Simulation summary

BaAg₂IrF₈ (P2/m, no. 10), +1.5% biaxial strain in the (100) plane by PBEsol -> density of states within about 0.4 eV of the Fermi energy 0.453 states/eV per atom, spin polarization near the Fermi level -44.06 %, largest local spin magnetic moment μ_spin 0.430 μB, E_strain 1.675 meV per atom, average of the two in-plane principal stresses (tension taken as positive) 1.225 GPa
Ba3Sr3SnPb2Ge3 (C2) by optB86b-vdW -> density of states within about 0.4 eV of the Fermi energy 0.448 states/eV per atom